First-principles data

We ran r²SCAN+rVV10, from the optical spectrum on C4InK in P6/mmm and found that its plasma frequency of the conduction electrons is 3.10 eV.
We ran r²SCAN, from the optical spectrum on BaBiPo2Te in P21/m (wavelength: 633, thickness: 10) and found that its plasma frequency of the conduction electrons is 5.11 eV.
We ran PBE, from the optical spectrum on MgAuIn in F-43m (wavelength: 633, thickness: 10) and found that its plasma frequency of the conduction electrons is 7.31 eV.
When LiPt2 in Fd-3m (wavelength: 633, thickness: 10) is calculated with PBEsol, from the optical spectrum, the plasma frequency of the conduction electrons is 5.58 eV.